- BN (F-43m), S on N's site next to a vacancy of B, charge +1, spin 1/2, about Cs symmetry, nucleus: B with 4 N at 1.53 to 1.56 Å, 1.53 Å from the atom with the most spin, mean of 2 alike: HSE (remark: may be spin-contaminated; in a test radical the isotropic part was over 25% off the all-electron value) isotropic ¹¹B hyperfine coupling a -17.8 MHz, axial ¹¹B hyperfine coupling b (A∥ = a + 2b) 2.22 MHz
- F-decorated O vacancy near the Al2O3 interface on the Ga-terminated GaAs(001) surface, 0.1 Å into the amorphous Al2O3 from interface 1, the upper cation-terminated (001) face of GaAs against Al2O3: HISS (remark: one site in one model; includes a wider rearrangement of the stack; not checked against measurements) binding energy (positive if bound) relative to a free F atom (charge +1 before and after) 5.42 eV, binding energy (positive if bound) relative to a free F atom (charge 0 before and after) 4.59 eV, binding energy (positive if bound) relative to a free F atom (Fermi level at the CBM of GaAs) 5.47 eV
- amorphous Ga-Zn oxide (Ga:Zn = 5:1), Zn atom (bonded to 5 O; to 4 O without the defect; 2.45 Å from the defect) at interstitial H (charge -1; as a hydroxyl; nearest metals Zn at 2.5 Å, Ga at 2.5 Å, Ga at 2.5 Å, Ga at 2.6 Å and Ga at 2.8 Å): r²SCAN (remark: not checked against measurements; a learned potential made the glass; metals trap two of the electrons; includes a lasting rearrangement of the glass; without the cell's charged background, about 0.2 eV higher per unit of positive charge; with the core hole its sign may differ) initial-state Zn 1s binding-energy shift (relative to its element's mean in the defect-free film) -0.32 eV, initial-state Zn 1s binding-energy shift (relative to the same atom without the defect) -0.71 eV
- gaseous FeCl2(CO), name: carbonyldichloroiron: G0W0@ωB97X-D3(BJ)//ωB97X-D3(BJ) (remark: not checked against measurements) binding energy of occupied level 13 (counted from the highest, with levels of like energy grouped) 15.0 eV, binding energy of occupied level 14 (counted from the highest, with levels of like energy grouped) 16.9 eV, binding energy of occupied level 15 (counted from the highest, with levels of like energy grouped) 17.3 eV, binding energy of occupied level 16 (counted from the highest, with levels of like energy grouped) 18.4 eV, binding energy of occupied level 17 (counted from the highest, with levels of like energy grouped) 21.2 eV, binding energy of occupied level 18 (counted from the highest, with levels of like energy grouped) 24.3 eV
- amorphous organosilicate dielectric (SiCOH) averaging 0.33 methyl groups per silicon atom (simulated as Si30C10O55H30), reaction Si-O + H2S → Si-SH + H-O of one molecule with one Si-O bond, one typical bond, r = 1.62 Å, θ(Si–O–Si) = 136°, nearest neighbors of attacked Si: 4 O, of leaving O: 2 Si: r2SCAN on r2SCAN+rVV10 geometries (remark: barely checked against measurements; the glass is a bond-switching model; probably about 0.2 eV too low, to judge by coupled cluster on molecules; the highest of 2 saddles) transition-state energy (relative to the free gas and the empty glass) 2.16 eV, activation barrier (from the molecule's lowest state beside the bond) 2.32 eV
- Ti2CN (I41/amd), Ni diffusion by exchange with a vacancy, ordered alloy, substitutional on the Ti site, paired with a Ti vacancy: optB86b-vdW on r2SCAN geometries (remark: not checked against measurements) solute-vacancy binding energy (positive if they attract) 0.15 eV
- a 4-atom Sn cluster on Si(111), with one CH3 on each top Si atom, lowest form found, unreacted with the surface: rev-vdW-DF2 (remark: the same calculation in r2SCAN+rVV10 missed its lab check; the program warned about an electronic state) binding energy per atom against free atoms (positive if bound) 2.42 eV
- TiSi2O6 (amorphous), reaction Si-O + H2O → Si-OH + H-O of one molecule with one Si-O bond, single site picked for low TS energy, d(Si–O) = 1.66 Å, attacked Si coordination 4 O, leaving O coordination 1 Si + 1 Ti, ∠Si–O–Ti = 142°: r2SCAN on r2SCAN+rVV10 geometries (remark: barely checked against measurements; a learned potential made the glass; other bonds change too; probably about 0.2 eV too low, to judge by coupled cluster on molecules; the search is unsure in glasses with a metal; counted from a lower form of the glass) transition-state energy (relative to the free gas and the empty glass) 0.17 eV
- clean iridium (111) surface, ordered monolayer of the alkyne C8H6 (R-C≡CH → RCC* + ½ H2, R = phenyl), 4.49 molecules/nm², 2 per cell: r2SCAN+rVV10 on rev-vdW-DF2 geometries (remark: this kind of calculation missed its lab check; such changes were mostly too negative) change in work function on coating -2.51 eV
- low-cristobalite SiO2(101) (single-silanol coverage: 4.9 nm⁻²), loss peak (mostly the N-C stretch of CH2 bonded to C and N) in the infrared difference spectrum (after less before, reacting groups only, field normal to the surface, 20 cm-1 line width) of the step O-Hf(NEtMe)(OH)2* + H2O → O-Hf(OH)3* + HNEtMe (earlier: Hf(NEtMe)4 binds at O-H and loses NEtMe as HNEtMe, then H2O replaces the grafted group's NEtMe with OH, releasing HNEtMe (twice)), lateral cell size 1.6 nm²: r2SCAN+rVV10 (remark: not checked against measurements; the product may have lower forms) infrared intensity lost (per cell, as that of one line of the same height) 12 km/mol
- amorphous oxide of In and Ga in the atomic ratio 1:5, Ga atom (bonded to 4 O; 3.30 Å from the defect) at interstitial H (charge +1; as a hydroxyl; nearest metals Ga at 2.4 Å, Ga at 2.6 Å, Ga at 2.9 Å, Ga at 2.9 Å and In at 3.1 Å): HSE06 on r2SCAN geometries (remark: such values missed their lab check; a learned potential made the glass; includes a lasting rearrangement of the glass) quadrupole coupling C_Q of ⁷¹Ga 34.2 MHz
- amorphous In-Ga-Zn-O (In:Ga:Zn = 1:4:1), O atom (neighbours Ga at 1.87 Å (which has 5 O), Ga at 2.10 Å (5 O), In at 2.18 Å (6 O)), defect-free, melt-quenched sample 5, broadened by 1 eV, energy scale aligned to the experimental peak of ZnO: r2SCAN with half a core hole (remark: not checked against measurements; a learned potential made the glass) peak cross-section of the O K-edge absorption (1st of 3 peaks) 0.98 Mb, peak cross-section of the O K-edge absorption (2nd of 3 peaks) 0.83 Mb, peak cross-section of the O K-edge absorption (3rd of 3 peaks) 1.19 Mb
- H_i near the SiO2/Si0.5Ge0.5(001) interface, Si0.5Ge0.5 strained to Si, 4.0 Å inside the Si0.5Ge0.5 from interface no. 2, bonded to 2 Si for the +1 charge state, to 1 Si for the -1 charge state: TASK (remark: one site in one model; a metastable level in HSE06; its depth differs with its charge; the same calculation in HSE06 missed its lab check) transition level above valence band of Si0.5Ge0.5 (+1/0) 0.40 eV
- a layer of atomic O on the Si-terminated C49-TiSi2(021) surface, axes a < c < b, 9.8 O atoms/nm²: RPBE on rescaled rev-vdW-DF2 geometries (remark: the same calculation in rev-vdW-DF2 missed its lab check on pure metals; the real surface would probably be partly covered by its own adatoms; the layer reconstructs the surface, and other reconstructions may be lower) mean adsorption energy per O atom (O taken from gaseous H2O minus H2, negative if exothermic) -0.93 eV
- GaAs (F-43m) with Y on 6.25% of the Ga sites (1.4×10²¹ cm⁻³), periodic array of neutral dopants, at the undoped r2SCAN lattice, no spin-orbit coupling: r²SCAN (remark: not checked against measurements) band velocity relative to the undoped band's (corrected for the array's band folding, conduction band, at the level that one electron per dopant would reach) 0.92, spectral weight kept by the unfolded band (conduction band, at the level that one electron per dopant would reach) 78 %, share of the band on Y (conduction band, at the level that one electron per dopant would reach) 12 %, share of the band on the replaced atom before doping (conduction band, at the level that one electron per dopant would reach) 3.9 %
- PtAl (P213), freestanding 3.1-nm-thick (110)-oriented thin film, 54 atomic planes, both surfaces ending in Al 0.65 Å above the adjacent Al/Pt plane as cut, [001] transport direction, at 300 K: r²SCAN (remark: not checked against measurements) ballistic conductance per width 9.69 G₀/nm, ballistic conductance per cross-sectional area 0.242 ×10¹⁵ S/m², ratio to the bulk's ballistic conductance per area 1.20, ratio to the bulk's conductivity (at the same constant relaxation time) 0.896
- rhenium (Re) (P63/mmc), Cd solute: r²SCAN (remark: this method missed its lab check on differences between solutes) equilibrium activation energy of diffusion by vacancies, from its most stable site 4.74 eV
- bare Ru(0001) surface, N atom (bonded to 2 C and Zr, and to Ru of the surface; one of 2 alike) of intact adsorbed ZrCp(NMe2)3, coverage 0.99 × 10¹⁴ cm⁻²: r2SCAN+rVV10 (remark: partly dissociated, with a bond stretched by over 18%) shortest bond length N-C 1.46 Å, longest bond length N-C 1.47 Å, bond length N-Zr 2.12 Å, bond length N-Ru (to the surface) 2.26 Å, height above the adsorbate-free surface's top heavy atom 2.3 Å
- reaction AlH(CH3)2* → Al(CH3)2* + H* on Al-terminated θ-CuAl2(001) precovered with 1.1 iPr-amd per nm², 1.83 nm² cell, iPr-amd: N,N'-diisopropylacetamidinate: harmonic transition-state theory on r2SCAN+rVV10//rev-vdW-DF2 (remark: the same calculation in rev-vdW-DF2 missed its lab check on clean surfaces' barriers) log10 of the forward rate constant in s⁻¹ (200 °C) 6.5, log10 of the forward rate constant in s⁻¹ (300 °C) 7.7, log10 of the forward rate constant in s⁻¹ (400 °C) 8.5, log10 of the backward rate constant in s⁻¹ (300 °C, per site at unit coverages) 11.3, log10 of the reaction probability per collision from the gas (300 °C, if the layer doesn't block it) 0.0
- reaction Rh(EtCp)(cod)* → Rh(cod)* + (EtCp)* on Rh(211), cod: 1,5-cyclooctadiene: optB88-vdW//rev-vdW-DF2 (remark: the same calculation in rev-vdW-DF2 missed its lab check; an adsorbate's ring lies on the surface, and has nearly left its metal; the barrier may be far too high, as the path may not begin at the reactant's lowest pose) activation barrier from the adsorbed reactant 0.47 eV
- H interstitial in 1:1:1 (In:Ga:Mg) amorphous In-Ga-Mg oxide, model 6 (154 atoms/cell), Fermi level at EC, reservoir ½H2: HSE (remark: a learned potential made the glass; the activation energy is too high, to judge by measurements on In-Ga-Zn oxides) lowest formation energy plus long-range migration barrier (charge +1) 0.67 eV
- bare tetragonal SrTiO3(001), TiO2-ended, ordered monolayer of the alcohol C4H10O (R-OH → RO* + H*, R = butyl, H* on a surface anion), 3.3 molecules/nm², 1 per cell: optB88-vdW on rev-vdW-DF2 geometries (remark: not checked against measurements) reaction energy per molecule (from the uncoated surface and the gas, negative if favourable) -1.94 eV
- bare W(110) surface, surface W atom (bonded to 10 W, and to I of the adsorbate; level with the adsorbate-free surface's top heavy atom; one of 10 alike) beside reacted SiI4 (split into Si (on W) and 4 × I (on W)), coverage 0.88 × 10¹⁴ cm⁻²: r2SCAN+rVV10 (remark: other products may be lower) shortest bond length W-W 2.65 Å, longest bond length W-W 3.19 Å, bond length W-I (to the adsorbate) 2.82 Å
- HCl adsorbed on Ni-terminated δ-Ni2Si(100) (axes b < a < c) precovered with 15.3 Si per nm², simulation cell of 1.05 nm² in the surface plane: rev-vdW-DF2 (remark: this method missed its lab check on clean surfaces) adsorption energy (negative if bound) -0.36 eV
- amorphous Hf0.5Zr0.5O2/amorphous SiO2 heterostructure, O vacancy (charge 0; 5.6 Å into the amorphous Hf0.5Zr0.5O2 from the interface; nearest its centre are Zr at 2.0 Å, Zr at 2.1 Å and O at 2.3 Å) in a stack: PBEsol on HSE06 geometries (remark: atoms' shifts narrowly missed their lab check; one small model of the interface; includes a wider rearrangement of the stack) initial-state O 1s binding-energy shift caused by the defect (one atom 2.7 Å from the defect's centre, the higher in value of 2 sorts there) 0.14 eV, initial-state O 1s binding-energy shift caused by the defect (one atom 2.8 Å from the defect's centre) -0.13 eV, initial-state O 1s binding-energy shift caused by the defect (one atom 3.0 Å from the defect's centre) -0.07 eV, initial-state O 1s binding-energy shift caused by the defect (one atom 3.1 Å from the defect's centre) -0.04 eV, initial-state O 1s binding-energy shift caused by the defect (mean over 2 atoms 3.2 Å from the defect's centre) 0.06 eV, initial-state O 1s binding-energy shift caused by the defect (one atom 3.5 Å from the defect's centre, the lower in value of 2 sorts there) 0.02 eV
- NaCl-type SrO with 4 Be substituted for Sr per 16 formula units, stress-free P1 structure, one SQS configuration: r2SCAN+rVV10 (remark: not checked against measurements) effective coordination number of Sr 5.4, largest displacement of Sr from its ideal site 0.56 Å, largest displacement of O from its ideal site 0.89 Å
- amorphous oxide of In and Ga in the atomic ratio 1:2, O atom (bonded to 2 In and 1 Ga; to 2 In and 2 Ga without the defect; 3.10 Å from the defect) at interstitial H (charge +1; as a hydroxyl; nearest metals Ga at 2.2 Å, Ga at 2.4 Å, Ga at 2.5 Å, In at 2.9 Å and Ga at 3.3 Å): HSE06 on r2SCAN geometries (remark: such values missed their lab check; a learned potential made the glass) quadrupole coupling C_Q of ¹⁷O 4.68 MHz
- scandium trialuminide (Al3Sc) (Pm-3m), Br bound to the Sc vacancy: r²SCAN (remark: not checked against measurements) log10 of the vacancies per host atom needed to trap half of the Br (100 °C) -31.7, log10 of the vacancies per host atom needed to trap half of the Br (400 °C) -17.4, log10 of the vacancies per host atom needed to trap half of the Br (800 °C) -10.8
- N-decorated V_O near the interface of SiO2 on Si0.75Ge0.25(001) strained to match Si, in the Si0.75Ge0.25, 0.3 Å away from interface 1: HSE (remark: one site in one model; shallow levels aren't counted; the defect moves or rebonds away from this site) stable charge with the Fermi level at the VBM of Si0.75Ge0.25 1 e, stable charge with the Fermi level at the CBM of Si0.75Ge0.25 -1 e
- Mg monomer on Ta(110): RPBE (remark: the same calculation in r2SCAN+rVV10 missed its lab check on metal adatoms) adsorption energy from the free atom (negative if bound) -1.735 eV
- Sc in place of one Rh atom 2.3 Å below the Al/Rh-terminated RhAl(110) surface: r2SCAN+rVV10 on rescaled rev-vdW-DF2 geometries (remark: the same calculation in rev-vdW-DF2 missed its lab check on pure metals) substitution energy (Sc taken from solid Sc, Rh returned to solid Rh) 1.44 eV, segregation energy (from the like site 4.3 Å deep, negative if this site is favored) -1.09 eV
- A-type lanthanum oxide, Co-for-La substitution, +3 charge state, S = 5/2, symmetry close to Cs: PBEsol on HSE06 geometries (remark: a lower, rearranged state exists; not a gapped ground state in this method) net spin on all the Co atoms 2.92 electrons, net spin on all the La atoms 0.07 electrons, net spin on all the O atoms 2.00 electrons